Computed values

Task: estimate the DFT (PBEsol) result for tetragonal hafnium tantalum oxide (HfTaO4) [P4/mmm].
Answer: V/N 10 Å³ per atom

Task: estimate the DFT (PBEsol) result for orthorhombic TiPtNiAl3 intermetallic [Amm2].
Answer: V/N 14 Å³ per atom